- aluminum nitride (F-43m, cubic), stretched along [111], otherwise unconstrained: DFT (r2SCAN) bond distance r_Al–N (bond with the largest elongation, ε_tensile = 0%) 1.891 Å, bond distance r_Al–N (bond with the largest elongation, ε_tensile = 1%) 1.903 Å, bond distance r_Al–N (bond with the largest elongation, ε_tensile = 2.5%) 1.922 Å, bond distance r_Al–N (bond with the largest elongation, ε_tensile = 5%) 1.958 Å, bond distance r_Al–N (bond with the largest elongation, ε_tensile = 7.5%) 2.002 Å, bond distance r_Al–N (bond with the largest elongation, ε_tensile = 10%) 2.056 Å